Simulation summary

## NpH2P2O6 in P-3m1, No. 164
r²SCAN+rVV10 results
average Bader charge of Np: 2.76 e
average Bader charge of H: -0.57 e
average Bader charge of P: 3.68 e
average Bader charge of O: -1.50 e

## C24H12I4N2 in P-1
r²SCAN+rVV10 results
average Bader charge of H: 0.05 e